Calculated properties

orthorhombic Cd$_{4}$S$_{2}$SeTe (#47) by PBEsol+SOC => density of states N(E) averaged over approximately E$_{F}$ ± 0.2 eV 0.171 states/eV per atom
orthorhombic SrCaTa$_{2}$O$_{6}$ (#44), under biaxial strain of -2.4% in the (001) plane by PBEsol => density of states N(E) averaged over approximately E$_{F}$ ± 0.2 eV 0.276 states/eV per atom, strain energy 13.07 meV per atom, average in-plane stress (tensile positive) -6.875 GPa
monoclinic Pd$_{2}$Ni$_{2}$GeSi$_{3}$ (#6), under biaxial strain of -3.6% in the (010) plane by PBEsol => density of states N(E) averaged over approximately E$_{F}$ ± 0.2 eV 0.267 states/eV per atom
orthorhombic PtPdSi$_{2}$ (#31), -4.5% [100] uniaxial strain, lateral dimensions fixed by PBE => density of states N(E) averaged over approximately E$_{F}$ ± 0.2 eV 0.278 states/eV per atom, strain energy 20.78 meV per atom, applied uniaxial stress (σ > 0 for tension) -9.990 GPa